Computed values

Task: estimate the r2SCAN+rVV10 result for CH4CsN3 (Pnma).
Answer: u_rms(N) along a at 298 K 0.229 Å, u_rms(N) along b at 298 K 0.124 Å, u_rms,∥c(N, 298 K) 0.213 Å, u_rms(H) along a at 298 K 0.215 Å, u_rms(H) along b at 298 K 0.167 Å and u_rms,∥c(H, 298 K) 0.214 Å